With r2SCAN, we obtain for ZnAl2O4 spinel (Fd-3m) a magnetic moment of 0.00 Bohr magnetons per atom.
With r2SCAN, we obtain for Cu3Si2 (R-3m, rhombohedral) a magnetic moment of 0.00 Bohr magnetons per atom.
With r2SCAN+rVV10, we obtain for ordered AlSb0.5As0.5 (R3m, rhombohedral) a magnetic moment of 0.00 Bohr magnetons per atom.
With r2SCAN, we obtain for PdAu6Tl (I4/mmm) a magnetic moment of 0.00 Bohr magnetons per atom.
With r2SCAN, we obtain for silver periodate (I41/a, tetragonal) a magnetic moment of 0.00 Bohr magnetons per atom.
With r2SCAN, we obtain for Heusler InAu2Tm (Fm-3m, cubic) (remark: 4f moments left out) a magnetic moment of 0.00 Bohr magnetons per atom.
Calculations on Nb3Sc2Si4 (P21/c, monoclinic) with r2SCAN yield a magnetic moment of 0.00 Bohr magnetons per atom.
With r2SCAN, we obtain for MnZrGe (I4/mmm, tetragonal) a magnetic moment of 0.00 Bohr magnetons per atom.